Simulation summary

B2 LiMg (Pm-3m), (110) surface by r2SCAN+rVV10 => work function 3.71 eV
PdRuY2(110) surface (Fm-3m) by DFT (r2SCAN) => work function 3.56 eV